Experimentally, NbN (phase not stated) at ambient pressure has a Debye temperature of 309 K. Calculations on δ′-NbN (space group P63/mmc) (at 2.5 GPa) with DFT-PBEsol yield an elastic Debye temperature θ_D of 760.2 K.

Calculations on Pt3Pd6Tl2Cd (space group C2/m) with DFT-r2SCAN yield an average distance from Cd to its 12 nearest neighbors of 2.850 Å and an average distance from Tl to its 12 nearest neighbors of 2.856 Å.